| crystal | space group | case | theory | remark | result |
|---|---|---|---|---|---|
| Na6LaSb3 | R-3m | (01-18) surface | DFT-r2SCAN | may be polar | surface formation energy 0.44 J m-2 |
| Ga5Al7O16 (gallium aluminum oxide) | R3m, No. 160 | - | DFT-r2SCAN | - | shear modulus μ 63 GPa |